Calculated properties

With DFT-r2SCAN, we obtain for CrMn (space group Pm-3m) a mean energy of a set of vacancies of 1.24 eV.
With DFT-r2SCAN, we obtain for V6MoTc2 (space group I4/mmm) a mean energy of a set of vacancies of 3.26 eV.
Calculations on Ni8Si (space group I4/mmm) with DFT-r2SCAN yield a mean energy of a set of vacancies of 1.36 eV.
With DFT-r2SCAN, we obtain for Hf$_2$TiSi$_2$ (space group P4/mbm) a mean energy of a set of vacancies of 2.90 eV.
With DFT-r2SCAN, we obtain for LaReOsSi$_2$ (space group I-4m2) a mean energy of a set of vacancies of 2.31 eV.
With DFT-r2SCAN, we obtain for Ti2Fe3Al (space group P63/mmc) a mean energy of a set of vacancies of 2.55 eV.
With DFT-r2SCAN, we obtain for Sc$_2$Zr$_2$Mn$_3$Ni$_3$Ru$_2$ (space group P-6m2) a mean energy of a set of vacancies of 2.10 eV.
With DFT-r2SCAN, we obtain for Ho$_5$Tm$_3$Ir$_2$In$_2$ (space group F-43m) a mean energy of a set of vacancies of 2.02 eV.
With DFT-r2SCAN, we obtain for TaIr$_2$ (space group Cmmm) a mean energy of a set of vacancies of 2.05 eV.
Calculations on HfZrCu2GeSi (space group I4mm) with DFT-r2SCAN yield a mean energy of a set of vacancies of 2.40 eV.
Calculations on Sc$_2$Ni$_2$Cu$_5$ (space group C2/m) with DFT-PBEsol yield a mean energy of a set of vacancies of 1.56 eV.
With DFT-r2SCAN, we obtain for Ti$_5$Si (space group R32) a mean energy of a set of vacancies of 2.06 eV.